Crystal & Space group & Case & Method & Remark & Result \\
\hline
Na2H4ScO4Cl & P4/nmm & using the Na2H4AlO4Cl cell parameters & GW (G₀W₀@r²SCAN) & - & computed energy band gap 7.38 eV \\
MgAu5Zn2 & I4/mmm & - & WC & - & density of electronic states g(E) within roughly 0.2 eV on either side of the Fermi level 0.231 states/eV per atom \\
Hg2Pt2Ga & Immm & - & PET-MAD-S 1.6 (machine-learned potential) & - & lowest Γ-point phonon frequency excluding acoustic modes (imaginary reported as negative) 45.73 cm-1 \\
Sr2Zn2As3 & C2/m & - & PET-OMAD-S (machine-learned potential) & - & formation energy -0.79 eV/atom \\
WCo3Si4 & R3 & - & GGA-PBEsol & - & formation energy -0.45 eV/atom \\
C10H10Cl4N2Pt & C2/m & 1.5 GPa & r²SCAN+D3(BJ) & - & maximum distance from C to its first-shell neighbors 1.467 angstrom; volume change -6.158 % \\
CaFe2B2 & I4/mmm & - & GGA-PBEsol & - & magneto-crystalline anisotropy energy (MAE) per volume (positive values favour an easy axis) 0.081 MJ/m³; orbital part of the moment on the most strongly magnetic element 0.018 μB; polycrystalline Poisson's ratio ν (Hill average) 0.216; polycrystalline longitudinal sound velocity 6.155 km/s; S-wave velocity of the polycrystalline material 3.704 km/s; ΘD (elastic) 524.1 K \\
CoIrSi & P6_3/mmc & - & GGA-PBEsol & - & mean atomic volume 11.9 Å³ per atom \\
BaSrRhSi & R3m & - & DFT-LDA & - & density of electronic states g(E) within roughly 0.2 eV on either side of the Fermi level 0.900 states/eV per atom \\
V2CoIrSi2 & P-4m2 & - & GGA-PBEsol & - & formation energy -0.60 eV/atom \\
TmTlTe2 & R-3m & - & GGA-PBEsol & not the ground state & formation energy -0.91 eV/atom \\
Ir5CuAl4 & P4/mmm & - & DFT-LDA & doubtful: it includes the strain energy of another functional's geometry & formation energy -0.77 eV/atom \\
Fe5Co2Pt & R3m & (0001) in-plane biaxial strain of +1.5% & CHGNet 0.3.0 (machine-learned potential) & - & mean atomic volume 12.4 Å³ per atom \\
ZnNi3S4 & P-43m & - & GGA-PBEsol & - & mean atomic volume 15.8 Å³ per atom \\
Ga5N3PAs & R3m & - & GGA-PBEsol & - & mean atomic volume 15.0 Å³ per atom \\
Cu3Ir4 & I4/mmm & - & GGA-PBEsol & - & mean atomic volume 13.1 Å³ per atom \\